Within HSE06, a regular C-C bond with added 2 H near the interface of SiO2 on the polar faces of 4H-SiC (model 4) (1.1 Å into the 4H-SiC from interface 1, the Si face, (0001), of 4H-SiC against SiO2) (remark: one site in one model) is found to have a maximum Hirshfeld spin moment on a single atom (C), charge state +1 of 0.48 μ_B.